Simulation summary

According to DFT (PBEsol), Ga substituting for Sn (site 2 of 4) in Sn2GeSi2 (space group P1) (1 in 12) (remark: doubtful) has a substitution energy E_sub of -0.05 eV.